| Crystal | Symmetry | Case | Functional | Result |
|---|---|---|---|---|
| CsRbAg2S6 | C2 | - | DFT (LDA) | electron effective mass m* 0.32 m₀ |
| Bi6TeO12 | R-3 | Ge substituting for Bi, 16.7% Ge | optB86b-vdW | total magnetic moment per cell 1 μB; maximum atom-resolved spin moment 0.333 μB |
| MoW5Ta6 | Immm, #71 | - | DFT-r2SCAN | formation energy from the elements -0.11 eV/atom |
| AlYMg | P-62m, #189 | (10-10) facet, 12.6 Å film | DFT (LDA) | work function 3.39 eV |
| TiSi3TaC5 | P3m1, #156 | substitutional molybdenum on the tantalum site (Mo_{Ta}), 1 in 4 | BEEF-vdW | near-Fermi-level density of states (DOS, window half-width ≈ 0.4 eV) 0.196 states/eV per atom |
| NiCr4V5 | P4/mmm, #123 | (101) facet, 5.7 Å film | DFT-HSE06 | work function 3.69 eV |
| TaCrMo4C4 | P2/m | - | r2SCAN+rVV10 | net magnetic moment μ 0.16 Bohr magnetons per atom |
| Co2PtCuO4 | P2/m, #10 | - | RPA@r2SCAN | energy of mixing ΔE_mix (reference states: PtCoO2 and CuCoO2, both in space group R-3m) 37.57 meV/atom |